Relaxed structures from a DFT study of these cases:
- an O vacancy with added H near the interface of amorphous Al2O3 on amorphous SiO2
- an O vacancy near the interface of amorphous Al2O3 on amorphous SiO2

They can include metastable forms and reference structures, such as a clean host or a free molecule. Learned potentials proposed many of the starting structures, and made any amorphous part.

A periodic cell (Al52HO147Si35, net moment 1 μB), relaxed in r2SCAN:
235
Lattice="11 0 0 0 11 0 0 0 24.3453" pbc="T T T"
Al 2.129 8.887 0.007
Al 5.412 1.03 0.113
Al 2.477 2.824 0.095
O 0.933 1.996 0.275
O 3.026 6.074 0.347
Si 7.05 7.427 0.294
O 3.962 8.891 0.288
O 4.094 2.143 0.47
Si 8.828 5.186 0.468
Al 5.94 4.806 0.616
O 2.201 10.578 0.67
Al 0.507 0.368 0.906
Al 10.502 2.88 0.878
O 7.597 4.368 1.196
O 5.995 6.535 1.204
Al 9.836 7.748 1.202
O 8.076 8.315 1.241
O 9.681 1.392 1.296
O 1.78 8.092 1.564
Al 3.719 10.201 1.572
O 5.153 0.216 1.723
O 9.491 6.051 1.712
O 2.539 3.481 1.777
Al 2.35 6.43 1.898
O 5.362 4.081 2.088
Al 4.129 2.89 2.168
O 10.837 3.567 2.463
Al 8.54 1.255 2.616
O 10.499 8.48 2.599
O 0.517 10.873 2.638
Al 7.436 9.073 2.837
O 7.536 10.821 2.812
O 1.159 5.567 2.886
Al 5.375 6.772 2.945
Al 1.214 9.208 2.869
O 7.082 2.263 2.998
Al 7.074 4.111 3.034
O 5.85 8.422 2.986
Al 10.241 5.157 3.086
O 3.009 9.893 3.141
Al 1.485 3.722 3.178
O 3.612 6.541 3.211
Al 5.928 0.865 3.273
O 4.367 1.955 3.644
O 8.677 4.401 3.781
O 6.248 5.557 3.945
Al 0.241 0.89 4.039
O 9.544 1.421 4.077
O 1.498 2.089 4.073
O 8.419 8.332 4.084
Al 10.212 7.936 4.329
O 2.765 4.095 4.385
O 10.225 6.197 4.513
O 0.976 8.53 4.491
O 5.508 10.699 4.568
Al 3.815 10.261 4.652
Al 2.991 5.78 4.763
Al 3.096 2.362 5.003
Al 9.131 5.086 5.516
O 0.229 10.866 5.514
O 2.983 0.532 5.581
Al 9.23 2.368 5.557
O 10.557 3.571 5.639
O 3.517 8.782 5.593
Al 7.78 8.111 5.733
O 4.343 5.695 5.844
Al 6.162 5.864 5.79
O 6.75 1.589 5.945
O 7.917 6.331 5.913
Al 1.842 8.33 5.971
O 1.911 6.575 6.104
O 6.033 7.693 6.141
O 7.974 9.909 6.107
Al 6.515 10.913 6.054
O 9.938 8.378 6.185
O 8.23 3.638 6.262
Al 9.682 10.367 6.476
Al 1.61 0.156 6.598
O 3.409 2.986 6.708
O 9.492 1.162 6.809
Al 4.686 8.526 6.877
Al 6.852 2.919 7.036
O 5.976 4.463 7.076
O 9.965 5.553 7.2
O 5.545 10.032 7.167
Al 10.718 3.985 7.338
Al 4.221 4.565 7.289
O 1.683 9.526 7.352
Al 10.033 7.245 7.574
O 1.247 1.426 7.739
O 1.385 4.261 7.756
Al 1.809 5.96 7.829
O 10.082 10.36 8.244
Al 2.409 2.845 8.308
O 3.485 5.935 8.318
Al 10.524 1.18 8.374
O 0.594 7.149 8.438
O 3.98 8.79 8.5
O 10.042 2.924 8.593
O 8.789 7.993 8.614
O 6.582 2.383 8.693
Al 5.661 9.718 8.941
O 4.054 3.691 9.012
Al 2.43 9.427 9.021
O 7.285 10.547 9.117
Al 7.458 6.917 9.199
Al 8.792 9.671 9.255
O 4.955 0.239 9.547
H 7.86 4.313 9.568
Al 5.781 3.694 9.652
O 6.189 8.117 9.687
Al 6.587 1.021 10.034
O 1.794 2.751 9.997
Al 8.997 3.263 9.982
O 2.425 10.894 9.977
Al 3.653 5.336 10.13
O 10.889 0.914 10.24
O 1.696 5.497 10.182
Al 0.73 6.973 10.237
O 5.563 5.342 10.272
O 1.917 8.297 10.358
O 8.437 1.581 10.513
Al 1.612 1.244 10.887
O 9.192 10.018 10.899
O 7.766 6.699 10.979
Al 4.103 10.913 11.047
O 5.967 2.617 11.068
O 10.172 3.994 11.116
O 3.985 6.891 11.115
O 10.296 7.321 11.063
Si 9.572 0.53 11.161
Al 5.832 7.012 11.172
Al 1.36 3.997 11.296
Si 2.99 8.06 11.638
O 5.93 0.12 11.687
O 3.275 4.193 11.667
O 3.802 9.389 11.827
O 3.144 1.052 12.02
Si 9.008 7.103 11.995
O 7.887 3.901 12.2
O 0.942 2.269 12.338
Si 6.539 3.099 12.534
Si 9.424 4.341 12.558
O 9.829 0.856 12.707
O 0.94 5.021 12.679
O 2.054 7.47 12.804
O 6.014 7.743 12.752
O 9.317 5.863 12.994
O 8.561 8.268 13.011
Si 3.799 4.12 13.218
O 5.434 4.071 13.219
Si 6.185 0.33 13.276
O 6.918 1.788 13.411
Si 10.742 2 13.427
Si 3.345 1.181 13.649
Si 1.73 6.061 13.59
O 9.928 3.357 13.71
Si 7.092 8.456 13.704
O 6.943 10.076 13.911
O 4.758 0.515 14.017
O 3.298 2.763 13.98
O 3.172 5.389 14.019
O 2.26 0.29 14.436
O 0.778 6.479 14.804
O 0.071 1.484 14.905
O 7.046 7.82 15.197
Si 1.169 0.543 15.603
O 0.526 10.185 16.145
Si 0.045 6.501 16.219
O 9.874 5.39 16.41
O 10.357 7.944 16.49
O 1.856 1.302 16.823
Si 6.912 7.855 16.801
O 1.198 6.244 17.307
O 5.454 7.311 17.262
Si 10.782 9.29 17.267
O 7.177 9.415 17.281
O 8.178 1.202 17.548
O 7.852 6.708 17.457
O 1.761 3.7 17.733
Si 8.886 5.502 17.702
O 8.217 4.01 17.921
O 9.551 10.06 17.947
O 3.236 8.288 17.95
Si 8.043 10.602 18.021
Si 1.914 2.165 18.163
Si 1.928 5.207 18.28
O 3.487 5.655 18.277
Si 4.274 7.09 18.314
O 0.727 8.92 18.512
Si 8.048 2.515 18.556
O 3.355 1.927 18.863
O 9.783 6.038 18.952
Si 2.23 8.924 19.038
O 6.577 2.268 19.229
O 0.813 1.619 19.251
O 2.659 10.434 19.332
O 7.391 10.76 19.514
O 1.165 5.22 19.721
O 9.118 2.407 19.797
Si 3.397 0.718 19.944
O 4.757 7.218 19.876
Si 6.407 0.91 20.123
O 4.913 0.336 20.193
Si 10.704 5.711 20.246
O 2.351 8.004 20.362
Si 0.881 1.335 20.868
O 9.775 4.666 21.042
Si 3.698 7.475 21.093
O 2.476 1.187 21.224
Si 9.636 3.096 21.184
O 0.103 0.043 21.445
O 10.98 6.822 21.351
O 6.7 1.264 21.645
O 0.119 2.565 21.575
O 3.419 6.197 22.016
O 4.292 8.68 21.998
O 9.866 8.931 22.144
O 8.606 2.817 22.393
Si 10.97 7.819 22.595
Si 10.14 10.438 22.615
O 8.765 0.241 22.793
Si 7.77 1.502 22.805
O 1.461 8.389 22.882
O 2.547 3.978 23.196
Si 3.492 5.272 23.348
Si 4.959 9.207 23.338
O 5.115 10.776 23.336
O 5.047 4.805 23.535
O 6.337 8.388 23.603
O 7.946 6.258 23.922
O 10.472 7.27 24.036
O 10.794 10.308 24.094
O 6.969 1.715 24.189
O 9.905 4.182 24.254

A periodic cell (Al52HO147Si35, charge +1), relaxed in r2SCAN:
235
Lattice="11 0 0 0 11 0 0 0 24.3453" pbc="T T T"
Al 5.447 1.058 0.08
Al 2.5 2.844 0.057
O 0.95 2.022 0.227
O 3.998 8.941 0.239
O 3.047 6.105 0.33
Si 7.076 7.481 0.261
O 4.12 2.162 0.437
Si 8.857 5.246 0.457
Al 5.961 4.863 0.595
O 2.208 10.598 0.621
Al 0.512 0.389 0.838
Al 10.522 2.92 0.824
O 7.62 4.42 1.175
O 6.021 6.598 1.188
Al 9.863 7.8 1.178
O 8.098 8.37 1.218
O 9.699 1.433 1.254
O 1.836 8.135 1.549
Al 3.729 10.248 1.527
O 5.176 0.241 1.696
O 2.565 3.505 1.739
O 9.501 6.112 1.709
Al 2.382 6.468 1.876
Al 4.157 2.92 2.128
O 5.397 4.105 2.059
O 10.872 3.61 2.417
Al 8.566 1.302 2.576
O 10.536 8.524 2.574
O 0.552 10.903 2.581
Al 7.47 9.127 2.809
Al 1.255 9.248 2.835
O 7.553 10.873 2.776
O 1.199 5.605 2.878
Al 5.399 6.836 2.918
Al 7.106 4.158 3.008
Al 10.291 5.209 3.044
O 5.886 8.482 3.028
O 7.119 2.303 3.057
Al 1.517 3.751 3.138
O 3.062 9.957 3.124
Al 5.957 0.891 3.229
O 3.64 6.591 3.193
O 4.391 1.983 3.608
O 8.724 4.459 3.734
O 6.266 5.607 3.908
Al 0.294 0.906 3.981
O 9.602 1.457 4.022
O 1.531 2.121 4.043
O 8.463 8.424 4.074
O 2.805 4.13 4.345
Al 10.244 7.988 4.298
O 10.263 6.251 4.482
O 1.014 8.564 4.459
Al 3.882 10.331 4.633
Al 3.007 5.815 4.729
O 5.579 10.854 4.651
Al 3.126 2.405 4.967
Al 9.15 5.155 5.449
Al 9.374 2.431 5.481
O 0.268 10.888 5.468
O 3.022 0.58 5.569
O 10.655 3.628 5.622
O 3.551 8.852 5.58
Al 6.17 5.923 5.729
Al 7.78 8.18 5.699
O 4.338 5.778 5.841
O 7.938 6.395 5.859
Al 1.877 8.372 5.935
O 8.267 3.639 6.113
O 1.932 6.621 6.112
O 7.967 9.979 6.126
Al 6.504 0.008 6.21
O 6.056 7.726 6.158
O 9.961 8.429 6.173
Al 9.7 10.395 6.418
Al 1.642 0.177 6.558
O 9.537 1.198 6.724
O 6.548 1.625 6.658
O 3.397 3.056 6.675
Al 4.689 8.533 6.874
O 6.011 4.557 6.975
Al 7.02 3.156 7.19
O 9.956 5.577 7.158
O 5.569 9.999 7.244
Al 10.731 4.029 7.327
Al 4.279 4.583 7.259
O 1.688 9.548 7.334
Al 10.05 7.263 7.539
O 1.275 1.442 7.711
O 1.381 4.293 7.79
Al 1.84 5.983 7.818
O 10.077 10.406 8.2
Al 10.553 1.197 8.3
Al 2.436 2.867 8.255
O 3.51 5.888 8.355
O 10.001 2.916 8.535
H 7.577 5.668 8.503
O 0.588 7.13 8.458
O 3.957 8.763 8.51
O 8.814 8.008 8.607
O 7.228 3.217 9.005
O 4.179 3.616 8.972
Al 2.4 9.401 9.01
Al 5.649 9.654 8.985
Al 8.856 9.673 9.241
Al 7.548 6.979 9.32
O 7.288 10.455 9.279
O 5.016 0.175 9.698
O 6.156 8.032 9.692
Al 8.817 3.074 9.832
Al 5.715 3.678 9.865
O 1.859 2.76 9.955
O 2.434 10.874 9.974
O 10.892 0.944 10.185
Al 3.652 5.393 10.174
O 1.727 5.499 10.217
Al 0.704 6.946 10.265
Al 6.618 0.714 10.442
O 1.884 8.292 10.369
O 5.524 5.305 10.454
O 8.404 1.448 10.63
Al 1.612 1.259 10.837
O 9.715 4.076 10.941
O 9.33 9.944 10.88
O 5.91 2.422 11.135
O 7.753 6.737 11.065
O 10.285 7.295 11.123
Al 4.013 10.847 11.105
Si 9.662 0.458 11.176
O 3.967 6.927 11.152
Al 1.478 3.979 11.299
Al 5.824 6.995 11.26
O 3.283 4.156 11.705
Si 2.916 8.044 11.682
O 3.692 9.378 11.95
O 5.891 10.924 11.896
O 3.101 1.04 12.04
Si 9.008 7.112 12.079
O 0.894 2.354 12.216
O 7.588 3.96 12.277
Si 9.162 4.326 12.459
O 0.862 4.973 12.621
O 9.991 0.746 12.712
Si 6.405 2.969 12.651
O 1.961 7.403 12.796
O 6.007 7.72 12.844
O 9.233 5.815 13.017
O 8.551 8.281 13.092
Si 3.666 4.032 13.305
Si 10.743 2.048 13.362
O 5.275 3.861 13.368
Si 6.105 0.229 13.481
O 6.883 1.675 13.497
O 9.749 3.285 13.516
Si 1.611 6.002 13.588
Si 3.224 1.114 13.688
Si 7.087 8.393 13.832
O 3.072 2.691 14.02
O 4.652 0.515 14.125
O 3.044 5.325 14.053
O 6.862 9.997 14.139
O 2.105 0.179 14.366
O 0.665 6.423 14.794
O 0.143 1.695 14.868
O 7.103 7.713 15.296
Si 1.073 0.573 15.566
O 0.224 10.336 16.109
Si 0.014 6.471 16.256
O 9.809 5.403 16.444
O 10.409 7.944 16.537
O 1.931 1.214 16.75
Si 6.894 7.784 16.9
O 1.178 6.128 17.303
O 5.437 7.168 17.255
Si 10.723 9.335 17.286
O 7.091 9.359 17.376
O 8.178 1.129 17.603
O 7.85 6.693 17.615
O 1.643 3.574 17.744
Si 8.878 5.465 17.778
O 3.153 8.056 17.839
O 8.236 3.959 17.942
Si 1.886 2.037 18.127
O 9.464 9.932 18.076
Si 7.981 10.542 18.116
Si 1.893 5.078 18.282
O 3.471 5.476 18.261
Si 4.231 6.925 18.279
O 0.805 9.102 18.443
Si 8.059 2.471 18.582
O 3.302 1.897 18.9
Si 2.309 8.894 18.92
O 9.804 5.949 19.023
O 0.779 1.336 19.12
O 3.015 10.319 19.073
O 6.569 2.273 19.218
O 7.331 10.762 19.601
O 1.179 5.133 19.743
O 9.115 2.361 19.837
O 4.699 7.152 19.832
Si 3.425 0.624 19.901
Si 6.413 0.979 20.195
Si 10.729 5.613 20.309
O 2.35 8.074 20.317
O 4.919 0.458 20.378
Si 0.823 1.166 20.755
O 2.373 0.837 21.139
O 9.792 4.582 21.132
Si 3.68 7.503 21.057
Si 9.757 2.996 21.198
O 10.836 0.075 21.409
O 0.314 2.566 21.359
O 0.054 6.727 21.399
O 6.797 1.467 21.663
O 4.329 8.704 21.939
O 3.392 6.248 22.009
O 9.876 8.83 22.134
O 8.972 2.514 22.529
Si 0.024 7.776 22.595
Si 10.017 10.351 22.614
Si 7.842 1.411 22.866
O 1.494 8.409 22.851
O 8.546 10.962 22.861
O 2.581 4.005 23.169
Si 3.508 5.31 23.323
Si 4.992 9.246 23.276
O 5.173 10.815 23.287
O 5.071 4.867 23.512
O 6.362 8.422 23.56
O 7.979 6.313 23.904
O 10.556 7.263 24.061
O 10.757 10.316 24.06
O 7.027 1.724 24.23
O 9.934 4.252 24.238
Al 2.171 8.9 24.315

A periodic cell (Al52HO147Si35, charge +2, net moment 1 μB), relaxed in r2SCAN:
235
Lattice="11 0 0 0 11 0 0 0 24.3453" pbc="T T T"
Al 5.437 1.064 0.08
Al 2.485 2.84 0.058
O 0.933 2.021 0.226
O 3.988 8.945 0.242
O 3.045 6.094 0.333
Si 7.061 7.492 0.259
O 4.11 2.171 0.436
Si 8.837 5.254 0.443
Al 5.943 4.874 0.585
O 2.202 10.607 0.626
Al 0.505 0.387 0.846
Al 10.502 2.916 0.813
O 7.602 4.426 1.163
O 6.005 6.606 1.186
Al 9.848 7.82 1.172
O 8.082 8.38 1.219
O 9.691 1.429 1.259
O 1.83 8.136 1.546
Al 3.723 10.251 1.532
O 5.167 0.252 1.7
O 2.545 3.498 1.745
O 9.48 6.127 1.692
Al 2.377 6.472 1.873
Al 4.142 2.922 2.125
O 5.379 4.116 2.055
O 10.845 3.609 2.418
Al 8.561 1.296 2.584
O 10.533 8.519 2.576
O 0.545 10.896 2.587
O 1.163 5.599 2.835
Al 7.456 9.128 2.818
Al 1.255 9.242 2.842
O 7.543 10.876 2.786
Al 5.386 6.84 2.918
Al 7.074 4.154 2.983
Al 10.298 5.23 3.002
O 5.872 8.483 3.036
O 7.119 2.313 3.056
Al 1.499 3.739 3.144
O 3.058 9.949 3.127
Al 5.948 0.898 3.235
O 3.627 6.579 3.2
O 4.387 1.998 3.61
O 8.712 4.501 3.701
O 6.274 5.605 3.906
Al 0.287 0.893 3.989
O 9.598 1.461 4.029
O 1.515 2.119 4.049
O 8.455 8.414 4.073
Al 10.237 7.997 4.3
O 2.771 4.138 4.353
O 10.254 6.242 4.462
O 1.013 8.547 4.466
Al 3.882 10.318 4.637
O 5.573 10.857 4.653
Al 3.017 5.811 4.754
Al 3.119 2.401 4.97
Al 9.373 2.402 5.508
Al 9.171 5.131 5.472
O 0.26 10.876 5.473
O 3.013 0.571 5.56
O 10.627 3.64 5.624
O 3.562 8.835 5.58
Al 6.188 5.915 5.744
Al 7.797 8.174 5.714
O 4.36 5.758 5.838
O 7.955 6.38 5.848
Al 1.887 8.362 5.942
O 8.247 3.622 6.07
O 1.945 6.61 6.123
O 7.973 9.976 6.123
Al 6.507 0.001 6.21
O 6.073 7.711 6.176
O 9.947 8.409 6.173
Al 9.701 10.385 6.436
Al 1.641 0.168 6.56
O 9.543 1.186 6.747
O 6.562 1.618 6.655
O 3.407 3.047 6.669
Al 4.699 8.525 6.882
O 6.025 4.553 6.983
Al 7.027 3.147 7.193
O 9.961 5.567 7.163
O 5.576 9.993 7.244
Al 10.749 4.023 7.341
Al 4.293 4.566 7.268
O 1.693 9.54 7.333
Al 10.055 7.256 7.554
O 1.279 1.437 7.708
O 1.4 4.283 7.781
Al 1.854 5.975 7.846
O 10.091 10.39 8.21
Al 10.566 1.187 8.321
Al 2.453 2.853 8.257
O 3.532 5.879 8.354
O 10.008 2.912 8.535
H 7.569 5.679 8.482
O 0.594 7.125 8.46
O 3.962 8.759 8.51
O 8.815 8.004 8.61
O 7.245 3.221 9.003
O 4.194 3.596 8.961
Al 2.409 9.402 9.014
Al 5.657 9.655 8.988
Al 7.545 6.979 9.323
Al 8.864 9.666 9.255
O 7.299 10.452 9.28
O 5.027 0.177 9.697
O 6.158 8.033 9.694
Al 8.828 3.073 9.841
Al 5.726 3.675 9.864
O 1.865 2.757 9.951
O 2.444 10.877 9.972
O 10.902 0.94 10.193
Al 3.664 5.396 10.182
O 1.736 5.5 10.193
Al 0.71 6.949 10.272
Al 6.628 0.712 10.444
O 5.531 5.304 10.447
O 1.891 8.292 10.37
O 8.415 1.446 10.632
Al 1.625 1.259 10.843
O 9.74 4.077 10.938
O 9.336 9.944 10.893
O 5.919 2.42 11.131
O 7.755 6.734 11.065
O 10.284 7.298 11.117
Al 4.027 10.851 11.106
Si 9.671 0.458 11.186
O 3.972 6.927 11.158
Al 1.481 3.978 11.289
Al 5.827 6.997 11.263
O 3.288 4.161 11.696
Si 2.923 8.05 11.684
O 3.704 9.381 11.947
O 5.901 10.926 11.898
O 3.112 1.042 12.04
Si 9.011 7.113 12.079
O 0.905 2.361 12.217
O 7.607 3.952 12.255
Si 9.178 4.329 12.454
Si 6.418 2.972 12.644
O 0.869 4.993 12.597
O 10.001 0.752 12.72
O 1.965 7.414 12.799
O 6.011 7.726 12.843
O 9.239 5.817 13.015
O 8.555 8.281 13.092
Si 3.678 4.037 13.296
Si 10.755 2.055 13.365
O 5.289 3.874 13.351
Si 6.116 0.235 13.482
O 6.892 1.682 13.496
O 9.764 3.295 13.518
Si 1.62 6.008 13.58
Si 3.237 1.119 13.687
Si 7.091 8.401 13.827
O 3.089 2.697 14.016
O 3.05 5.328 14.043
O 4.663 0.519 14.127
O 6.874 10.003 14.141
O 2.117 0.186 14.365
O 0.668 6.412 14.789
O 0.155 1.705 14.872
O 7.098 7.718 15.293
Si 1.081 0.575 15.561
O 0.23 10.332 16.093
Si 0.015 6.468 16.245
O 9.811 5.401 16.445
O 10.405 7.94 16.526
O 1.929 1.204 16.76
Si 6.896 7.793 16.893
O 1.179 6.134 17.301
O 5.434 7.188 17.266
Si 10.723 9.335 17.264
O 7.095 9.362 17.376
O 8.179 1.133 17.602
O 7.839 6.687 17.606
O 1.647 3.575 17.741
Si 8.874 5.462 17.774
O 3.151 8.056 17.846
O 8.232 3.961 17.945
Si 1.889 2.038 18.127
O 9.468 9.935 18.061
Si 7.986 10.547 18.112
Si 1.89 5.078 18.277
O 3.469 5.48 18.266
Si 4.234 6.921 18.291
O 0.8 9.094 18.428
Si 8.058 2.473 18.581
O 3.307 1.898 18.899
Si 2.296 8.897 18.923
O 9.794 5.957 19.02
O 0.783 1.35 19.132
O 2.997 10.321 19.086
O 6.571 2.269 19.223
O 7.343 10.759 19.601
O 1.171 5.135 19.736
O 9.117 2.363 19.837
O 4.693 7.156 19.843
Si 3.428 0.63 19.904
Si 6.416 0.969 20.193
Si 10.723 5.618 20.303
O 2.337 8.066 20.314
O 4.924 0.437 20.363
Si 0.831 1.178 20.764
O 2.382 0.852 21.146
O 9.788 4.587 21.128
Si 3.669 7.505 21.064
Si 9.749 3.001 21.199
O 10.852 0.081 21.426
O 0.304 2.568 21.378
O 0.05 6.731 21.393
O 6.788 1.454 21.665
O 4.308 8.71 21.943
O 3.373 6.248 22.009
O 9.879 8.841 22.123
O 8.953 2.529 22.526
Si 0.02 7.779 22.588
Si 10.021 10.358 22.622
Si 7.833 1.416 22.869
O 1.491 8.405 22.852
O 8.554 10.975 22.869
O 2.562 4.006 23.172
Si 3.496 5.307 23.318
Si 4.978 9.255 23.277
O 5.153 10.824 23.288
O 5.058 4.863 23.499
O 6.35 8.433 23.557
O 7.959 6.323 23.896
O 10.535 7.276 24.051
O 10.753 10.303 24.073
O 7.018 1.726 24.232
O 9.92 4.258 24.238
Al 2.161 8.913 24.316

A periodic cell (Al52HO147Si35, net moment 1 μB), relaxed in r2SCAN:
235
Lattice="11 0 0 0 11 0 0 0 24.3453" pbc="T T T"
Al 2.195 8.84 0.093
Al 5.468 1 0.176
Al 2.529 2.812 0.185
Si 7.08 7.373 0.312
O 4.027 9 0.336
O 0.979 2.022 0.359
O 4.074 2.008 0.549
Si 8.901 5.192 0.489
O 3.241 6.032 0.462
Al 6.034 4.804 0.689
Al 0.337 0.407 0.932
O 1.737 10.303 0.877
Al 10.626 2.99 0.965
Al 9.914 7.785 1.096
O 8.155 8.357 1.103
O 7.713 4.348 1.26
O 9.707 1.572 1.394
O 6.16 6.509 1.379
O 1.867 7.96 1.598
O 9.568 6.107 1.72
O 5.402 0.232 1.81
O 2.634 3.492 1.881
Al 4.538 9.69 1.948
Al 2.606 6.457 2.009
O 5.468 3.906 2.052
Al 4.19 2.779 2.215
O 10.51 8.666 2.419
O 0.021 3.798 2.512
O 5.898 8.676 2.551
Al 7.632 9.181 2.639
Al 1.362 9.437 2.594
O 0.492 0.072 2.739
Al 8.637 1.338 2.73
O 7.715 10.868 2.934
Al 7.085 4.06 3.046
O 3.221 9.918 3.081
O 7.166 2.262 3.188
Al 10.134 5.183 3.154
Al 5.58 6.982 3.234
Al 1.667 3.859 3.321
O 1.566 5.691 3.265
O 3.836 6.733 3.302
Al 6.016 0.882 3.433
O 4.444 1.925 3.744
O 8.665 4.448 3.838
O 6.231 5.412 3.936
O 8.456 8.275 3.91
Al 0.335 1.037 4.136
Al 10.327 8.033 4.138
O 9.646 1.576 4.154
O 1.036 8.654 4.247
O 1.565 2.276 4.25
O 3.074 4.19 4.519
O 10.198 6.293 4.503
O 5.532 10.589 4.608
Al 2.908 5.954 4.705
Al 3.784 10.297 4.7
O 5.894 7.687 5.02
Al 3.201 2.433 5.102
Al 7.583 8.12 5.431
Al 9.257 2.433 5.632
Al 9.069 5.15 5.574
O 3.324 8.849 5.586
O 0.323 10.953 5.559
O 3.051 0.603 5.661
O 10.484 3.707 5.738
Al 6.102 5.801 5.668
Al 1.539 8.468 5.904
O 7.794 6.433 5.978
O 8.103 9.797 5.982
O 6.599 1.38 6.101
O 4.316 6.189 6.089
O 1.818 6.686 6.095
Al 6.544 10.678 6.126
O 8.102 3.613 6.238
O 10.366 8.462 6.153
Al 9.781 10.361 6.439
Al 4.513 8.08 6.613
Al 1.672 0.224 6.679
O 9.475 1.159 6.807
O 3.328 3.057 6.808
O 5.788 4.364 6.798
Al 6.719 2.845 6.99
O 5.812 9.305 6.996
O 9.841 5.635 7.239
Al 10.637 4.082 7.441
Al 4.143 4.623 7.369
O 1.619 9.597 7.388
Al 10.062 7.339 7.539
O 1.204 1.486 7.783
O 1.302 4.345 7.826
Al 1.763 6.039 7.775
O 10.043 10.355 8.226
O 3.918 8.677 8.329
Al 10.477 1.187 8.38
Al 2.312 2.902 8.361
O 3.383 5.93 8.401
O 0.559 7.149 8.483
O 8.744 7.981 8.544
O 9.975 2.935 8.612
O 6.453 2.399 8.679
Al 5.571 9.491 8.788
O 7.19 10.498 8.899
Al 2.42 9.362 8.976
O 3.984 3.708 9.066
Al 7.431 6.903 9.173
Al 8.71 9.665 9.157
O 4.896 0.053 9.407
H 7.834 4.315 9.527
Al 5.674 3.639 9.722
O 6.146 8.047 9.714
Al 6.505 0.918 9.912
O 2.386 10.842 9.946
O 1.728 2.734 10.043
Al 8.924 3.245 10.016
O 10.826 0.871 10.231
Al 3.569 5.306 10.202
O 5.524 5.293 10.3
O 1.644 5.465 10.311
Al 0.712 6.947 10.274
O 8.356 1.526 10.422
O 1.918 8.259 10.353
O 9.043 9.988 10.821
Al 1.558 1.19 10.882
O 7.761 6.643 10.94
Al 4.051 10.845 10.966
Si 9.478 0.481 11.109
O 5.881 2.542 11.075
O 10.151 3.934 11.141
O 3.968 6.852 11.142
O 10.276 7.287 11.094
Al 5.814 6.938 11.184
Al 1.296 3.953 11.365
O 5.88 0.068 11.577
Si 2.968 8.02 11.647
O 3.244 4.145 11.705
O 3.776 9.353 11.827
O 3.108 1.001 11.97
Si 8.977 7.041 11.993
O 7.862 3.797 12.128
O 0.88 2.171 12.361
Si 6.497 3.025 12.517
Si 9.382 4.265 12.573
O 9.714 0.8 12.657
O 0.899 4.921 12.793
O 2.02 7.397 12.787
O 6.01 7.632 12.776
O 9.246 5.787 12.992
O 8.54 8.202 13.015
Si 6.136 0.257 13.18
O 5.426 4.016 13.23
Si 3.786 4.066 13.246
O 6.879 1.702 13.363
Si 10.655 1.896 13.42
Si 3.304 1.116 13.604
Si 1.716 6.01 13.628
O 9.851 3.261 13.722
Si 7.071 8.397 13.707
O 6.907 10.019 13.813
O 4.716 0.427 13.931
O 3.287 2.692 13.971
O 3.166 5.341 14.047
O 2.218 0.242 14.408
O 0.799 6.506 14.837
O 10.967 1.327 14.878
O 7.026 7.852 15.232
Si 1.149 0.51 15.598
Si 0.068 6.526 16.254
O 0.583 10.177 16.267
O 9.898 5.413 16.415
O 10.368 7.963 16.532
O 1.846 1.391 16.726
Si 6.921 7.888 16.841
O 1.22 6.27 17.341
O 5.475 7.326 17.321
O 7.188 9.447 17.332
Si 10.787 9.286 17.354
O 7.881 6.745 17.467
O 8.236 1.22 17.568
O 1.762 3.728 17.727
Si 8.899 5.522 17.7
O 8.215 4.038 17.872
O 3.234 8.257 17.991
O 9.553 10.057 18.031
Si 1.895 2.181 18.112
Si 8.053 10.638 18.08
Si 1.939 5.217 18.31
O 3.506 5.647 18.327
Si 4.292 7.082 18.367
Si 8.041 2.559 18.533
O 0.712 8.867 18.598
O 3.325 1.911 18.82
O 9.792 6.025 18.963
O 6.53 2.317 19.108
Si 2.232 8.895 19.08
O 0.777 1.61 19.167
O 2.659 10.414 19.308
O 7.367 10.857 19.553
O 1.167 5.213 19.744
O 9.065 2.51 19.816
Si 3.363 0.717 19.916
O 4.779 7.216 19.93
Si 6.355 1.028 20.099
O 4.888 0.382 20.193
Si 10.715 5.742 20.267
O 2.38 7.994 20.414
Si 0.825 1.365 20.796
O 9.771 4.743 21.116
O 2.409 1.167 21.175
Si 9.65 3.16 21.198
Si 3.727 7.482 21.15
O 0.038 6.906 21.299
O 10.94 0.146 21.358
O 0.171 2.667 21.476
O 6.581 1.593 21.576
O 4.276 8.735 22.027
O 3.49 6.225 22.118
O 9.883 8.97 22.114
O 8.48 0.169 22.498
O 8.711 2.781 22.451
Si 9.96 10.523 22.516
Si 0.016 7.892 22.556
Si 7.691 1.557 22.733
O 1.486 8.466 22.932
O 2.679 3.975 23.296
Si 5.017 9.212 23.34
Si 3.633 5.263 23.424
O 5.338 10.75 23.353
O 5.2 4.831 23.567
O 6.288 8.24 23.601
O 7.973 6.206 23.938
O 10.497 7.247 23.949
O 10.46 10.6 24.028
O 6.97 1.771 24.162
O 10.016 4.233 24.285
